Computed values

zinc-blende gallium phosphide [F-43m], interstitial Pd atom (Pd_i) by r2SCAN -> Bader charge of the Pd atom (defect charge 0) -0.23 e